Computed values

| formula | symmetry | system | experimental value | theory | remark | result |
|---|---|---|---|---|---|---|
| Ca2Mg2SiGe | Imma | - | - | LDA | doubtful: it includes the strain energy of another functional's geometry | ΔEf -0.56 eV per atom |
| CoCu | R3m | Au_Cu defect (site 4 of 4), Au doping level: 6.25% | - | r2SCAN | - | N(E) within ~0.4 eV of EF 0.585 states/eV per atom; spin polarisation near the Fermi level -51.08 %; total magnetic moment per cell 28.42 μB; max. atomic spin moment ms 1.922 μB |
| Li2CaMgCl6 | R3 | Cu_Ca defect, 1-in-4 replacement | - | r2SCAN | - | unit cell dimension a 6.421 Å; unit-cell edge length c 17.71 Å; avg. dopant–NN distance (6 neighbors) 2.490 Å; per-atom volume change ΔV/V0 -2.597 % |
| Co3NiCu3(010) | Imm2 | t_film = 8.7 Å | - | BEEF-vdW | - | N(E) within ~0.2 eV of EF 0.880 states/eV per atom; spin polarisation near the Fermi level -63.08 %; max. atomic spin moment ms 1.829 μB |
| MnCu2Ga | P4/mmm | - | - | PBEsol+DMFT | - | long-time d-shell moment in the paramagnet (maximum over sites) 3.039 μB; max. d-shell μ_inst 3.285 μB |
| Bi2Sb2Se3Te3 | C2/m | V_Sb (q = 0) defect, 30-atom host supercell | - | rMS-RPBEl | doubtful: the moment doesn't fit the electron count, so bands are partly filled on this k-mesh | total magnetic moment per cell 0.702 μB; max. atomic spin moment ms 0.059 μB |
| SiTeI | C2/m | - | - | r2SCAN | doubtful: it includes the strain energy of another functional's geometry | ΔEf -0.30 eV per atom |
| 2H delafossite AgAlO2 | - | S_O defect, S doping level: 6.25% | undoped AgAlO2 (β, cristobalite type): band gap = 2.83 eV | B3PW91 | - | calculated maximum gap around the Fermi energy 3.128 eV; calculated energy of the lowest unoccupied state relative to the highest occupied state 3.128 eV |